With r2SCAN meta-GGA, we obtain for Mg10Ag3Ga3 in P-62m a colour CIELAB (L*) of 91, a colour CIELAB (a*) of 1, a colour CIELAB (b*) of -1 and a colour CIELAB (C*) of 1.